Simulation summary

* BSi2P (I-42d), Al substituting for B, 1 in 10: r2SCAN lattice constant a 5.014 Å, lattice constant c 9.990 Å, mean distance from the doped site to its 4 nearest neighbours 2.348 Å, change in volume per atom 3.267 %